Task: estimate the r2SCAN+rVV10//rev-vdW-DF2 result for CH2OH adsorbed on Si-terminated Mo5Si3(110) (remark: the same calculation in rev-vdW-DF2 missed its lab check).
Answer: ΔEf (vs. CH4(g), H2O(g), H2(g)) 0.95 eV

Q: What does ωB97M-V//ωB97X-D3(BJ) give for the gas-phase dissociative ionization e⁻ + TeMe(NCO) → Te(NCO)⁺ + CH3 + 2 e⁻ (remark: not checked against measurements)?
A: The thermochemical onset at 0 K is 10.96 eV.

Task: estimate the r2SCAN + one-dimensional multiphonon theory with HSE06 coupling result for substitutional Al on the Zr site in monoclinic zirconia (M_tot = 2 μ_B at q = +1, M_tot = 1 μ_B at q = 0) (remark: the same atoms are lower as another defect; the host also self-traps holes; from an extrapolated curve; such values missed their lab check badly, and real capture can be far faster).
Answer: direct multiphonon-emission cross section for valence-band hole capture at 300 K, q = 0 1.1e-17 cm²

Task: estimate the rev-vdW-DF2//r2SCAN+rVV10 result for the reaction O-H* + MoOF4 → O-MoOF3* + HF at a full inhibitor layer of bis(dimethylamino)dimethylsilane (bound by SiMe2(NMe2)2 + H* → SiC4H12N* + C2H7N; 1.8 per nm²) on a-Al2O3 with a surface OH coverage of 7.2 per nm² (cell footprint 1.11 nm²) (remark: not checked against measurements; one patch of a glass that a learned potential made; the slab has a lower form).
Answer: reaction energy before product desorption, relative to the separated reactants -0.98 eV and overall reaction energy, separated reactants to separated products -0.88 eV